Task: estimate the r2SCAN meta-GGA result for a Zn atom (bonded to 3 O; to 4 O without the defect; 1.67 Å from the defect) at an O vacancy (charge 0; the missing O was bonded to 2 In and 2 Zn; nearest metals Zn at 1.7 Å, In at 1.9 Å, In at 2.3 Å, Zn at 2.3 Å and Zn at 2.9 Å) in non-crystalline In-Zn oxide of metal composition In:Zn = 1:5 (remark: not checked against measurements; a learned potential made the glass; it may ionize in a larger cell; with the core hole its sign may differ).
Answer: initial-state chemical shift of the Zn 1s binding energy from its mean in the defect-free film 0.58 eV and initial-state chemical shift of the Zn 1s XPS binding energy from the same atom's defect-free value 0.88 eV

Q: What does r2SCAN meta-GGA give for a Zn atom (bonded to 4 O; 3.30 Å from the defect) at an O vacancy with one H 2.6 Å away (charge -1; as H on metal; the missing O was bonded to 1 Ga and 2 Zn; the metals nearest to the vacant site are Zn at 1.4 Å, Zn at 1.5 Å, Zn at 1.8 Å, Ga at 2.5 Å and Zn at 2.9 Å) in non-crystalline Ga-Zn oxide of metal composition Ga:Zn = 1:5 (remark: not checked against measurements; a learned potential made the glass; it may ionize in a larger cell; metals trap two of the electrons, and in HSE06 such forms are almost never as stable as charge +1; without the cell's charged background, about 0.2 eV higher per unit of positive charge; with the core hole its sign may differ)?
A: The initial-state chemical shift of the Zn 1s binding energy from its mean in the defect-free film is -0.01 eV and the initial-state chemical shift of the Zn 1s XPS binding energy from the same atom's defect-free value is 0.03 eV.